First-principles data

1. amorphous InGaZnO4 quenched at 3 K/ps, no defects: LAK ΔSCF on r2SCAN geometries (remark: such values missed their lab check; a learned potential made the glass) change in the mean binding-energy difference O 1s less In 3d (relative to crystalline In2O3, highest of 7 quenched samples) 0.20 eV, run-to-run scatter (1σ, 7 melt-quench runs) of the change in average ΔEB(O 1s − In 3d) 0.07 eV, change in the mean binding-energy difference O 1s less Zn 2p (relative to crystalline ZnO, mean over 7 quenched samples) -0.32 eV, change in the mean binding-energy difference O 1s less Zn 2p (relative to crystalline ZnO, lowest of 7 quenched samples) -0.45 eV, change in the mean binding-energy difference O 1s less Zn 2p (relative to crystalline ZnO, highest of 7 quenched samples) -0.13 eV, run-to-run scatter (1σ, 7 melt-quench runs) of the change in average ΔEB(O 1s − Zn 2p) 0.11 eV